Computed values

With PBE, we obtain for NaP<sub>2</sub>BiSe<sub>6</sub> (P2<sub>1</sub>) a mean distance from Na to its 6 nearest neighbours of 3.207 Å.

With PBEsol, we obtain for La substituting for Ca in CaHF (F-43m) (1 in 8) a net spin moment of the cell of 0.999 μB and a largest spin moment on one atom of 0.240 μB.

With r²SCAN, we obtain for the niobium tungsten zirconium silicide NbW<sub>2</sub>ZrSi<sub>4</sub> (Pm) a calculated band gap of 0.00 eV.

With PBE, we obtain for Mo2C (Pbcn) a density of states within about 0.4 eV of the Fermi level of 0.581 states/eV per atom.

With PBE, we obtain for W<sub>2</sub>MoGeSi<sub>5</sub>(0 1 0) (Cm) (6.8 Å thin film) a density of states within about 0.2 eV of the Fermi level of 0.698 states/eV per atom.

Calculations on Pt (Fm-3m) with r2SCAN+D3(BJ) yield a bulk modulus of 287 GPa. When it is measured, the bulk modulus is 278.3 GPa (300 K).

Calculations on SiGeCO<sub>2</sub> (C222<sub>1</sub>) with LDA (remark: doubtful: it includes the strain energy of another functional's geometry) yield a formation energy of -1.28 eV per atom.

With PBEsol+D3(BJ), we obtain for a 2D form of γ-InSe (R3m) (3-layer stack) an ionization energy of 5.32 eV.